Calculated properties

We ran r2SCAN meta-GGA on tetragonal CaRhNiSi$_{2}$ (space group I$\bar{4}$m2, tetragonal) (-1.2% [110] uniaxial strain) and found that its volume is 15.8 Å³/atom.
When monoclinic W$_{5}$Nb$_{4}$ (space group C2/m, monoclinic) is calculated with MACE-MPA-0 (machine-learned potential), the volume is 16.9 Å³/atom.
When Hf3ZrSn2 (space group P-4m2) (-1% biaxial strain in the (001) plane) is calculated with PET-OMat-S (machine-learned potential), the volume is 22.5 Å³/atom.
We ran DFT (PBEsol) on orthorhombic ScGaB$_{2}$N$_{4}$ (space group Cmmm, orthorhombic) and found that its volume is 8.3 Å³/atom.
We ran PET-MAD-S 1.6 (machine-learned potential) on monoclinic SrCaAu$_{2}$Zn$_{2}$ (space group C2/m, monoclinic) and found that its volume is 23.6 Å³/atom.
When Nb2Ni4Al3Ge3 (space group I4/mmm) (at 20 GPa) is calculated with HSE06 hybrid DFT, the volume is 12.1 Å³/atom.
We ran HSE06 hybrid DFT on rhombohedral MgCdPd$_{3}$Si (space group R3m, rhombohedral) (+0.8% [1$\bar{1}$00] uniaxial strain) and found that its volume is 16.3 Å³/atom.
When orthorhombic CaAg$_{4}$P$_{2}$ (space group Cmmm, orthorhombic) is calculated with PET-MAD-S 1.6 (machine-learned potential), the volume is 18.5 Å³/atom.